First-principles data

Compound	System	Method	Remark	Marcus capture barrier (electron capture at charge +2) [eV]
GaN	Ta interstitial defect, total magnetic moment 1 μB for q = +2 and 0 μB for q = +1, metastable configuration at q = +1	HISS	the same atoms are lower as another defect; a lower electronic state was found; such barriers missed their lab check, and real ones can be far lower	0.04